First-principles data

LaTa2Ir2 (space group I4/mmm)
functional: r2SCAN+rVV10+SOC
N(E) within ~0.4 eV of E<sub>F</sub>: 0.583 states/eV per atom

YPtSi (space group #62), neutral Pt-on-Si antisite, 24-atom simulation cell
functional: SOGGA
N(E) within ~0.4 eV of E<sub>F</sub>: 0.476 states/eV per atom